alpha-Al2O3, As at the O position, charge 0, spin 1/2, about C2 symmetry, nucleus: Al with 6 O at 1.86 to 1.97 Å, 4.72 Å from the atom with the most spin, mean of 2 alike / DD-PBE0 on HSE06 geometries / e²qQ/h of ²⁷Al: 1.93 MHz / spin density integrated over the atom's Voronoi cell: 0.005 electrons